Simulation summary

Calculations on Ag3PdSr4 (R-3m, No. 166) with PET-OMat-S (machine-learned potential) (remark: without LO-TO splitting) yield a highest optical phonon frequency at Γ of 126 1/cm.

Calculations on CuHf5Mn4 (P4/mmm, No. 123) (+2.4% axial strain along [110] at fixed cross-section) with DFT (PBEsol) yield a density of states within about 0.2 eV of the Fermi energy of 1.067 states/eV per atom, a spin polarisation of the electronic states near the Fermi level of -38.31 %, a maximum atom-resolved spin moment of 0.966 Bohr magnetons, an E_strain of 6.350 meV atom⁻¹ and a stress along the uniaxial loading direction (positive for tension) of 5.338 GPa.

Calculations on C13H9NSe (P212121) (at 4 GPa) with HSE06+D3(BJ) (remark: doubtful: the cell isn't fully relaxed) yield a computed energy gap of 2.94 eV.

Calculations on HfN4Sc3 (Cmmm, No. 65) with MACE-MPA-0 (machine-learned potential) yield a lowest zone-center optical phonon frequency (negative if imaginary) of 143.2 1/cm.